First-principles data

According to RPBE at r2SCAN's lattice, As on Si's site next to interstitial H in alpha-quartz SiO2 (P3221) (charge 0, C1 symmetry, local vibrational mode: the 2nd highest of 4, in a phonon gap) (remark: its lab check passed, but had no case like this) has a harmonic frequency ω of 1001 1/cm.
According to r2SCAN+rVV10, the band of the bend of SiH bonded to three Si (6 modes per cell) at the reacting site before the step SiH2Cl* → SiH* + HCl(g) (at two bonded surface atoms (Si-SiH2Cl and Si-H)) on otherwise H-covered Si(110) (1.3 nm² cell) has an intensity-weighted centroid of the harmonic frequencies of 631 1/cm and a harmonic wavenumber after deuteration (H → D) of 472 1/cm.